DFT results

Calculations on PtPdGeSi (Pmc21) with DFT-PBEsol (remark: doubtful: it includes the strain energy of another functional's geometry) yield a formation energy from the elements of -0.6 eV per atom.
Calculations on rhombohedral C7Nb3Ta2V2 (R3m, no. 160) with PET-OMat-S (machine-learned potential) yield a formation energy from the elements of -0.5 eV per atom.
Calculations on tetragonal BiKO6Ti2 (P4/mmm, no. 123) with DFT-PBE yield a formation energy from the elements of -2.4 eV per atom.
Calculations on orthorhombic GaIn2Sb3 (Imm2, no. 44) with PET-OMAD-S+D3(BJ) (machine-learned potential) yield a formation energy from the elements of 0.0 eV per atom.
With DFT (LDA), we obtain for AlIn2GaAs2Sb2 (Pmm2) a formation energy from the elements of -0.2 eV per atom.
Calculations on trigonal HfN3TiZr (P3m1, no. 156) with optB88-vdW (remark: doubtful: it includes the strain energy of another functional's geometry) yield a formation energy from the elements of -2.0 eV per atom.
Calculations on orthorhombic Cl4MnNa2 (Pbam, no. 55) (FM spin arrangement) with DFT-PBE yield a formation energy from the elements of -1.5 eV per atom.
Calculations on orthorhombic MoN2Zr3 (Imm2, no. 44) with DFT-PBEsol (remark: doubtful: it includes the strain energy of another functional's geometry) yield a formation energy from the elements of -1.1 eV per atom.